Simulation summary

vdW-DF-C09 run on Sn2Ni2Cu3Ag in Pmm2 (remark: doubtful: it includes the strain energy of another functional's geometry) finished: heat of formation = 0.05 eV per atom
rev-vdW-DF2 run on TaSnS4 in P2/m finished: heat of formation = -0.84 eV per atom
PET-MAD-S 1.6 (machine-learned potential) run on Sb4Te2Se in R-3m (remark: doubtful: it relaxed to a cell whose proportions differ from the given one's by over 8%) finished: heat of formation = -0.13 eV per atom
DFT (PBEsol) run on L12 Rh3Ta in Pm-3m finished: heat of formation = -0.62 eV per atom
SCAN run on ordered W0.5Mo0.5 in Cmmm finished: heat of formation = 0.02 eV per atom
TPSS run on BiPb in Pm-3m (remark: doubtful: it includes the strain energy of another functional's geometry) finished: heat of formation = 0.01 eV per atom
DFT (PBEsol) run on ZrHfSr2O6 in I4/m finished: heat of formation = -3.46 eV per atom
DFT (PBEsol) run on CrHfN2 in P-6m2 finished: heat of formation = -1.00 eV per atom
PET-OMat-S (machine-learned potential) run on Ni2RuIrSi4 in Pm finished: heat of formation = -0.54 eV per atom
DFT (PBEsol) run on NiCuBaSb2 in I-4m2 (remark: doubtful: it includes the strain energy of another functional's geometry) finished: heat of formation = -0.48 eV per atom
DFT-LDA run on BST50 in P4/mmm finished: heat of formation = -3.78 eV per atom
DFT (PBE) run on SnHgGeO in R3m finished: heat of formation = -0.19 eV per atom
DFT (PBEsol) run on PbCu2CaSe4 in I-4 finished: heat of formation = -0.52 eV per atom
DFT (PBEsol) run on SnZn2SiN4 in Pc (remark: doubtful: it includes the strain energy of another functional's geometry) finished: heat of formation = -0.41 eV per atom
RPBE run on AlFeBi2O6 in R3 (remark: not the ground state; doubtful: it includes the strain energy of another functional's geometry) finished: heat of formation = -1.47 eV per atom
optB88-vdW run on GaInY2Se6 in P-3m1 finished: heat of formation = -0.95 eV per atom
DFT (PBEsol) run on Pt2NiAg2Cu7 in Pmmm finished: heat of formation = -0.01 eV per atom
DFT (PBE) run on La2PdCuSi4 in Amm2 (remark: doubtful: it includes the strain energy of another functional's geometry) finished: heat of formation = -0.54 eV per atom
PET-OMAD-S (machine-learned potential) run on AlP2N3 in C2/m (remark: doubtful: it includes the strain energy of another functional's geometry) finished: heat of formation = -0.31 eV per atom
DFT (PBEsol) run on Ta3VO10 in Pm finished: heat of formation = -2.75 eV per atom
DFT (PBEsol) run on CdPtF6 in R-3 finished: heat of formation = -1.67 eV per atom
DFT (PBE) run on RuOS in Cmmm finished: heat of formation = -0.51 eV per atom
DFT-LDA run on SnNi2 in P63/mmc finished: heat of formation = -0.22 eV per atom
DFT (PBEsol) run on TiScH4 in R-3m finished: heat of formation = -0.66 eV per atom
DFT (PBE) run on AlGaIn2As4 in Pmm2 finished: heat of formation = -0.31 eV per atom
DFT (PBEsol) run on NbZrSi2 in Immm finished: heat of formation = -0.52 eV per atom
DFT-LDA run on ZnMgNI in R3m (remark: doubtful: it includes the strain energy of another functional's geometry) finished: heat of formation = -0.46 eV per atom
PBE+U run on CrSc2KF10 in Pmma finished: heat of formation = -3.77 eV per atom
revPBE+D3(BJ) run on BiInCs2Cl6 in P4/mmm (remark: doubtful: it includes the strain energy of another functional's geometry) finished: heat of formation = -1.50 eV per atom
SevenNet-0 (machine-learned potential) run on ZnCdMg2Te4 in P3m1, P3m1 order with 30% unlike pairs finished: heat of formation = -0.69 eV per atom
DFT (PBE) run on Al6As in R-3m finished: heat of formation = 0.15 eV per atom
DFT-LDA run on Li2P3 in C2/m finished: heat of formation = -0.34 eV per atom